Computed values

- ZrN (space group P63/mmc), (10-10) surface, 11.0 Å film: DFT-PBE (remark: doubtful: it includes the strain energy of another functional's geometry) surface energy σ 1.58 J m⁻²
- SnSiGe2S4Se4 (space group Pm, #6): DFT (r2SCAN) (remark: doubtful: it includes the strain energy of another functional's geometry) formation energy -0.28 eV per atom
- LaSi2NbO8(100) slab (space group I-4m2, #119), d_slab = 3.5 Å: DFT-PBE calculated minimum direct band gap 1.272 eV
- Ca2CdC3N6 (space group C2/m, #12): optB88-vdW (remark: doubtful: it includes the strain energy of another functional's geometry) formation energy -0.72 eV per atom